Calculated properties

Task: estimate the DFT (r2SCAN) result for RhGeSbO6 (space group P-31c).
Answer: electron effective mass in the ab plane 1.5 m_0 and m$_{e}$*[001] 0.82 m_0

Task: estimate the DFT (r2SCAN) result for thulium rhenium oxide (Tm$_{6}$ReO$_{12}$) (space group R-3).
Answer: electron effective mass in the ab plane 5.0 m_0 and m$_{e}$*[001] 3.4 m_0

Q: What does DFT (r2SCAN) give for silver magnesium fluoride (Ag$_{6}$MgF$_{8}$) (space group R-3)?
A: The electron effective mass in the ab plane is 0.49 m_0 and the m$_{e}$*[001] is 0.57 m_0.

Task: estimate the r2SCAN+rVV10 result for barium yttrium gallium telluride (Ba$_{2}$YGaTe$_{5}$) (space group Cmc2$_{1}$).
Answer: electron effective mass along the a axis 0.14 m_0, m$_{e}$*[001] 0.26 m_0 and conduction-band effective mass along b 1.2 m_0

Task: estimate the r2SCAN+rVV10 result for RbGeI$_{3}$ (space group Pnma).
Answer: conduction-band effective mass along b 0.21 m_0, electron effective mass along the a axis 0.98 m_0 and m$_{e}$*[001] 42 m_0

Q: What does r2SCAN+rVV10 give for sodium lanthanum yttrium selenide (Na$_{3}$La$_{2}$YSe$_{6}$) (space group C2/m)?
A: The conduction-band effective mass along b is 0.51 m_0, the conduction-band effective mass normal to the (001) plane is 0.56 m_0 and the electron effective mass along the a axis is 0.73 m_0.

Q: What does r2SCAN+rVV10 give for C$_{7}$H$_{6}$FNS (space group P-1)?
A: The electron effective mass at 10° from the a axis is 2.8 m_0 and the electron effective mass m$_{e}$* (10° off the b-axis) is 6.7 m_0.

Task: estimate the r2SCAN+U+rVV10 result for strontium manganese bromide (Sr$_{3}$MnBr$_{8}$) (space group C222).
Answer: m$_{e}$*[001] 0.61 m_0, electron effective mass along the a axis 0.87 m_0 and conduction-band effective mass along b 0.91 m_0

Task: estimate the DFT (r2SCAN) result for tetragonal ADA (NH$_{6}$AsO$_{4}$).
Answer: electron effective mass in the ab plane 0.52 m_0 and m$_{e}$*[001] 0.53 m_0

Task: estimate the r2SCAN+U result for Na$_{2}$MnSiO$_{4}$ (space group Pc).
Answer: conduction-band effective mass along b 0.45 m_0 and electron effective mass perpendicular to that direction 0.47 m_0

Q: What does DFT (r2SCAN) give for Hf$_{2}$PdPtSn$_{2}$ intermetallic (space group Pm)?
A: The electron effective mass m* along a direction tilted 19° from the reciprocal axis a* is 0.51 m_0, the conduction-band effective mass along b is 0.82 m_0 and the electron effective mass along a direction 19° from [001] is 0.85 m_0.

Q: What does DFT (r2SCAN) give for sodium beryllium oxide (Na$_{6}$BeO$_{4}$) (space group P6$_{3}$mc)?
A: The electron effective mass in the ab plane is 0.48 m_0 and the m$_{e}$*[001] is 0.57 m_0.